{"formula": "amorphous Ga-Zn oxide (Ga:Zn = 1:1)", "case": "O atom (bonded to 2 Ga and 2 Zn; 3.82 Å from the defect) at interstitial H (charge +1; as a hydroxyl; nearest metals Ga at 2.4 Å, Zn at 2.6 Å, Ga at 2.7 Å, Zn at 2.9 Å and Ga at 3.1 Å)", "xc": "HSE06 on r2SCAN geometries", "remark": "such values missed their lab check; a learned potential made the glass", "¹⁷O C_Q [MHz]": 2.76}
{"formula": "AlCl3F adsorbed on Al/Ru-terminated RuAl(110)", "xc": "rev-vdW-DF2", "remark": "this method missed its lab check", "formation energy ΔEf with respect to solid aluminum and gaseous HCl, HF and H2 [eV]": -6.43}
{"formula": "a 5-atom W cluster on bare monoclinic WO3(001)", "case": "lowest flat-lying form", "xc": "r2SCAN+rVV10", "remark": "an atom lies within the surface; the flat form isn't level", "minimum W-W interatomic distance in the cluster [Å]": 2.37, "d_min(O_surf) [Å]": 1.94, "sum of the Bader charges of the cluster atoms [e]": 4.15, "μ_spin(cluster), Hirshfeld [Bohr magnetons]": 0.2, "adhesion energy relative to the free cluster frozen in its supported geometry (positive = bound) [eV]": 13.44}
{"formula": "Cu self-diffusion along the coincidence interface of Cu(111) with O-terminated α-Al2O3(0001)", "case": "13:4 surface unit cells, twist angle 13.9°, in-plane strain in Al2O3 of -4.2% and -4.2%", "xc": "PBEsol", "remark": "the same calculation in r2SCAN missed its lab check; an idealized interface; may depend on the cell's width; not relaxed in its magnetic state", "energy of formation of a Cu vacancy [eV]": 0.55, "self-interstitial formation energy in Cu [eV]": 1.73}
{"formula": "[PdBr(H2O)3]⁺ in aqueous solution", "case": "singlet, square-planar structure", "xc": "B3LYP-D4/C-PCM with 12 explicit outer waters", "average palladium–bromine bond length [Å]": 2.449, "average Pd–Ow bond distance [Å]": 2.063, "number of solute–outer water hydrogen bonds with the solute as donor": 6, "no. of H-bonds accepted from outer H₂O": 3}
{"formula": "amorphous indium-zinc oxide (5:1 In:Zn)", "case": "O atom (neighbours Zn at 2.05 Å (which has 5 O), In at 2.14 Å (5 O), In at 2.17 Å (6 O), In at 2.17 Å (5 O); 3.39 Å from the defect) at an O vacancy (charge +2; the missing O was bonded to 3 In and 1 Zn; nearest metals Zn at 1.3 Å, In at 2.3 Å, In at 2.4 Å, In at 2.9 Å and Zn at 3.2 Å)", "xc": "r2SCAN ΔSCF", "remark": "not checked against measurements; a learned potential made the glass; includes a lasting rearrangement of the glass; without the cell's charged background, about 0.2 eV higher per unit of positive charge", "O 1s chemical shift in binding energy, referenced to the average of all O sites in the defect-free film [eV]": 0.42}
{"formula": "the aqueous oxidation of the Ge-Si bond of Ge(SiH3)2(OH)-SiH3 (a cluster model of SiGe) by ClO⁻", "case": "3 further explicit waters, etchant at 1 mol/L, an alternative to the lowest path found, one-step oxidation", "xc": "ωB97M-V/SMD//B3LYP-D4", "remark": "this method missed its lab check; only the oxidant's O transfer was searched, and its Cl transfer may be much faster; ωB97M-V's barriers for Ge and SiGe are far above those from measured etch rates", "free energy of activation ΔG_act (25 °C, max. rise from reactants or any prior minimum) [kJ mol⁻¹]": 39.2}
{"formula": "oxygen vacancy near the Al2O3/Al0.25Ga0.75N(0001) interface", "case": "3.1 Å into amorphous Al2O3 from interface 1 (Ga face, (0001), of Al0.25Ga0.75N), site bonded to 3 Al, EF at the Al0.25Ga0.75N VBM, relative to O2 molecules", "xc": "HISS", "remark": "one site in one model; not checked against measurements", "ΔEf, charge state +1 [eV]": 3.67, "ΔEf, charge state 0 [eV]": 6.91}